tetragonal strontium titanate (space group I4/mcm), Cd-for-Ti substitution (CdTi), M_tot = 1 μ_B at q = -1, M_tot = 0 μ_B at q = -2 / DD-r²SCAN (remark: one charge is never the lowest (negative U); depends on the cell's size; may include a distortion of the host itself; such values missed their lab check) / effective phonon energy ħΩ in charge state -1, along the -1/-2 configuration coordinate: 23 meV / structural relaxation energy of the q = -2 state from the atomic positions of the q = -1 state: 1.54 eV / HR factor, q = -2, starting at the q = -1 geometry: 56 / effective phonon energy ħΩ in charge state -2, along the -1/-2 configuration coordinate: 24 meV / emission linewidth at 0 K for electron capture by the -1 charge state: 0.56 eV
TS2 for Ga–O bond cleavage in GaCl₂(H₂O)-OGa(OH)₂(H₂O) (Ga₂O₃ cluster model) by aqueous HF₂⁻, 3 further explicit waters, etchant at 1 mol/L, a path on which the metal first binds the new group; at this point: Ga-F forms and H transfer / ωB97M-V/SMD//B3LYP-D4 / Ga-O Wiberg bond order (bond to the leaving group): 0.52 / IAO atomic charge at the Ga centre: 1.08 e / intrinsic atomic orbital (IAO) charge of the departing oxygen: -0.83 e / Ga-F WBO (bond being formed): 0.16
monoclinic HfO2 (space group P21/c), C on O's site next to interstitial Cu, charge 0, spin 1/2, on the O site with 4 Hf at a mean 2.20 Å, about C1 symmetry, nucleus: O with 3 Hf at 2.05 to 2.14 Å, 2.9 Å from the atom with the most spin / PBEsol on HSE06 geometries / isotropic hyperfine interaction with the oxygen-17 nucleus: -6.73 MHz / axial component of the ¹⁷O hyperfine tensor, (A∥ − A_iso)/2: -4.18 MHz / nuclear quadrupole coupling constant of ¹⁷O: 0.54 MHz / spin density integrated over the atom's Voronoi cell: 0.029 electrons
m-zirconia, Sc-for-Zr substitution adjacent to a Sc-for-Zr substitution (ScZr–ScZr), charge -1, spin 1/2, about C1 symmetry, nucleus: Sc with 7 O at 2.06 to 2.35 Å, part of the defect, 2.19 Å from the atom with the most spin / r²SCAN on HSE06 geometries (remark: not checked against measurements; this charge is never the stable one) / nuclear quadrupole coupling constant of ⁴⁵Sc: -11.6 MHz
aluminum nitride, P-for-Al substitution (PAl), M_tot = 0 μ_B at q = +2, M_tot = 1 μ_B at q = +1 / HSE06 + one-dimensional multiphonon theory (remark: one charge is never the lowest (negative U); from an extrapolated curve; near or past the s-wave limit, so it only shows fast capture; such values missed their lab check badly, and real capture can be far faster) / σ_n(T = 300 K) for direct multiphonon capture of an electron at a defect of charge +2: 1.2e-13 cm² / σ_n(T = 150 K) for direct multiphonon capture of an electron at a defect of charge +2: 1.8e-13 cm² / σ_n(T = 450 K) for direct multiphonon capture of an electron at a defect of charge +2: 1.1e-13 cm² / electron capture coefficient C_n at 300 K by direct multiphonon capture, initial charge state +2: 2.5e-06 cm³/s / activation energy of the electron capture cross-section near 300 K, charge state +2: -0.01 eV
pre-reaction complex of the gas-phase protolysis Rh(OH)Cl₂ + H₂O → Rh(OH)₂Cl + HCl, 2S+1 = 1 / ωB97X-D3(BJ) (remark: a ground state's spin is unsure) / ΔS with respect to the free reactants at 298 K and 1 bar: -147.5 J/(mol K)
amorphous In-Ga mixed oxide with a molar In-to-Ga ratio of 1:5, Ga atom (with a share of the trapped electrons; neighbours O at 1.90, 1.91 and 1.95 Å; nearest metal Ga at 2.50 Å; 1.36 Å from the defect) at an O vacancy (charge 0; the missing O was bonded to 3 Ga; nearest metals Ga at 1.4 Å, Ga at 1.8 Å, Ga at 2.2 Å, Ga at 3.4 Å and Ga at 3.4 Å) / r²SCAN ΔSCF (remark: not checked against measurements; a learned potential made the glass) / Ga 2p core-level binding energy shift relative to the Ga average in the defect-free film: -0.43 eV
HZO (space group Pc), Al-for-Zr substitution adjacent to an Al-for-Zr substitution (AlZr–AlZr), polar orthorhombic phase, Hf and Zr in alternate (001) planes, charge -1, spin 1/2, about C1 symmetry, nucleus: Zr with 7 O at 2.04 to 2.32 Å, 3.55 Å from the atom with the most spin / DD-PBE0 on HSE06 geometries (remark: this charge is never the stable one) / quadrupole interaction constant eQV_zz/h for zirconium-91: -21.1 MHz / spin density integrated over the atom's Voronoi cell: 0.001 electrons